crystal & symmetry & system & theory & remark & result & measured \\
\hline
Ga$_2$In$_2$N$_3$As & #156 & - & SevenNet-0 (machine-learned potential) & - & lowest optical phonon frequency at Γ (imaginary shown as negative) 41.61 cm-1 & - \\
Al$_3$AgAu$_4$Ca$_2$ & #115 & neutral O interstitial defect, 30-atom host supercell & DFT-r2SCAN & - & maximum atomic displacement in the host lattice 0.623 Å & - \\
AgNCO & #148 & neutral vacant C site, 24-atom host supercell & r²SCAN+D4 & - & net μ$_{spin}$ per cell 2 Bohr magnetons; largest atomic spin magnetic moment 0.510 Bohr magnetons & - \\
Ta$_3$Sc$_2$C$_4$ & #12 & - & DFT-PBEsol & - & average volume per atom 12.5 Å³/atom & - \\
AsSeCl & #11 & two-dimensional structure, 2-layer-thick film & MACE-MPA-0+D3(BJ) (machine-learned potential) & - & cleavage energy 0.26 J m⁻² & - \\
K2Pd2CoS4 & Fmmm & (110) surface, 10.5 Å film & DFT-r2SCAN & - & specific surface energy 0.73 J m⁻² & - \\
h-boron nitride & - & two-dimensional structure, 5-layer-thick film & r²SCAN+rVV10 & - & calculated band gap E$_g$ 4.82 eV & BN (hexagonal, P63/mmc): band gap 5.9 eV (monolayer, 298 K, approximate value) \\
Cu$_5$Ag & #38 & - & DFT-r2SCAN & - & unit-cell edge length a 4.240 Å; length of lattice vector b 2.619 Å; lattice parameter c 13.51 Å; mass density 9.418 g/cm^3; mean NN distance 2.521 Å; minimum interatomic distance 2.468 Å & - \\
BaPdAs & - & (11-20) film, about 9 Å thick, with Co for the outermost Pd & DFT-PBEsol & - & total magnetic moment per atom 0.37 μB/atom & - \\
Ni$_7$Mo$_6$ & #166 & (10$\bar{1}$1) face, 12.1 Å slab & EAM (force field) & - & specific surface energy 2.25 J m⁻² & - \\
FeCoPd2AsP & I212121 & - & DFT-HSE06 & - & density of states N(E) averaged over approximately E$_F$ ± 0.4 eV 0.372 states/eV per atom & - \\
La$_3$B$_2$N$_4$ & #71 & (100) face, 5.4 Å slab & r²SCAN+SOC & doubtful: the cells may differ in a second way, such as a distortion that only some of them made, so their differences needn't come from the stated change & specific surface energy 1.38 J m⁻² & - \\
H$_8$CdCuO$_4$Cl$_4$ & #2 & F substitutional on Cl (2-fold site), 1 out of 12 & DFT-PBEsol & - & energy of substitution -1.33 eV & - \\
NiPt$_5$As & #47 & - & PBEsol+DMFT & - & maximum PM-phase persistent d-shell moment 0.601 Bohr magnetons; largest unscreened (instantaneous) d-shell local moment 1.071 Bohr magnetons & - \\
Pd4Pt2CoAl2 & Cm & - & DFT-r2SCAN & - & mass density 12.01 g/cm^3; mean NN distance 2.557 Å; mean Pd–neighbor distance (12 nearest neighbors) 2.768 Å; mean Pt–neighbor distance (12 nearest neighbors) 2.767 Å & - \\
Tl$_5$LaS$_4$ & #2 & neutral O interstitial defect, 30-atom host supercell & DD-RSH-CAM & - & calculated max. energy gap near E$_F$ 1.834 eV; calculated energy separation between the highest filled and lowest empty states 1.834 eV & - \\